| Crystal | Method | Remark | Result |
|---|---|---|---|
| CrB-structured VB(111)–Pd(001) interface | r2SCAN+rVV10 | - | reversible work per unit area to separate the interface into two free surfaces 4.30 J/m^2; adhesion work (no more than twice the surface energy of the metal) 4.20 J/m^2; contact angle 0 degrees; interface spacing 1.59 Å |
| P63mc ZnO(0001)A on P63/mmc InGaO3(0001) | r2SCAN+rVV10 | - | work per unit area to separate the interface into two free surfaces 1.79 J/m^2; d_min (film–substrate) 1.80 Å; interface dipole potential step ΔV -0.12 eV |
| CuAl2(110) [I4/mcm]/SrMg2Bi2(0001) [P-3m1] | r2SCAN+rVV10 | this method failed a lab check: work of separation | work per unit area to separate the interface into two free surfaces 1.43 J/m^2 |
| Ba3V2O8(0001) [R-3m]/MoS2(0001) [P63/mmc] | r2SCAN+rVV10 | - | work per unit area to separate the interface into two free surfaces 0.34 J/m^2; d_min (film–substrate) 3.47 Å; interface dipole potential step ΔV -0.49 eV |
| P-3m1 Sc2C(01-11) on I41/a SrZnF4(101) | r2SCAN+rVV10 | this method failed a lab check: work of separation | work per unit area to separate the interface into two free surfaces 2.36 J/m^2 |
| YN(100) [Fm-3m]/SnSe(010) [Cmcm] | r2SCAN+rVV10 | - | work per unit area to separate the interface into two free surfaces 0.67 J/m^2; d_min (film–substrate) 2.19 Å; interface dipole potential step ΔV -1.05 eV |
| CdCN2(01-12) [R-3m]/NaMgF3(010) [Pnma] | r2SCAN+rVV10 | - | work per unit area to separate the interface into two free surfaces 0.71 J/m^2; d_min (film–substrate) 2.23 Å; interface dipole potential step ΔV -0.05 eV |
| Sb2S3(100) [Pnma]/CuGaTe2(103) [I-42d] | r2SCAN+rVV10 | - | work per unit area to separate the interface into two free surfaces 0.26 J/m^2; d_min (film–substrate) 2.21 Å; interface dipole potential step ΔV -0.43 eV |